Ta4W4Mo3 (C2/m), (100) surface, 14.3 Å film / r²SCAN+rVV10 / γ_surf 3.7 J m⁻²